Calculated properties

compound	case	method	remark	kB T² d ln k_des/dT for molecular desorption at 250 °C [eV]	log10(k_des/s⁻¹) for molecular desorption at 150 °C	log10(k_des/s⁻¹) for molecular desorption at 250 °C	log10(k_des/s⁻¹) for molecular desorption at 350 °C
non-crystalline SiO₂ with 4.1 surface OH groups per square nanometer	dichlorobis(cyclopentadienyl)hafnium adsorbed on a full inhibitor layer of acetic acid (bound by AcOH + OH* → C2H3O2* + H2O; 3.4 per nm²), supercell area of 1.45 nm²	transition-state theory on HSE06-D3(BJ)//r²SCAN+rVV10	not checked against measurements; one patch of a glass that a learned potential made; the slab has a lower form; with estimated vibrations	0.90	6.9	8.9	10.3